Calculated properties

compound, symmetry, functional, remark, lowest zone-center optical phonon frequency (negative if imaginary) [1/cm]
AgCu3In, "P-1, no. 2", PBEsol, -, 64.66
HfZrAg, "P4/nmm, no. 129", MACE-MPA-0 (machine-learned potential), doubtful: it relaxed to a cell whose proportions differ from the given one's by over 8%, 67.49
Fe3Pt2Pd, "P4/mmm, no. 123", PET-OMat-S (machine-learned potential), -, 79.99
Zr2WSi2, "P4/mbm, no. 127", PET-OMat-S (machine-learned potential), -, 104.4